Simulation summary

With rVV10, we obtain for a neutral native mercury interstitial (Hg_i) in Hg2CdS2Se [C2] (24-atom supercell, referenced to the pure elements) a defect formation enthalpy ΔH_f of 1.82 eV.